First-principles data

| Compound | Case | Theory | Remark | Initial-state contribution to the In 1s binding energy shift from the average over In atoms in the defect-free film [eV] | In 1s binding energy shift in the initial-state approximation, relative to the same atom without the defect [eV] |
|---|---|---|---|---|---|
| InGaZnO4 in the amorphous state | In atom (bonded to 5 O; 2.97 Å from the defect) at interstitial H (charge -1; as a hydroxyl; nearest metals Zn at 2.6 Å, Ga at 2.7 Å, In at 2.7 Å, Zn at 2.8 Å and Ga at 2.8 Å) | r2SCAN meta-GGA | not checked against measurements; a learned potential made the glass; metals trap two of the electrons, and in HSE06 such forms are almost never as stable as charge +1; without the cell's charged background, about 0.2 eV higher per unit of positive charge; with the core hole its sign may differ | 0.01 | -0.34 |